Computed values

compound & space group & case & theory & remark & isotropic hyperfine constant a$_{iso}$ of ¹³⁹La [MHz] & ¹³⁹La dipolar hyperfine term A$_{dip}$ (A∥ = A$_{iso}$ + 2A_dip) [MHz] \\
\hline
hexagonal La$_2$O$_3$ & P$\bar{3}$m1, No. 164 & (V$_{La}$ + Si$_{La}$) complex, charge -1, spin 1/2, about C1 symmetry, nucleus: La with 7 O at 2.26 to 2.93 Å, 2.51 Å from the atom with the most spin & PBEsol on HSE06 geometries & this charge is never the stable one; the isotropic part lacks core polarization & -14.4 & 2.44 \\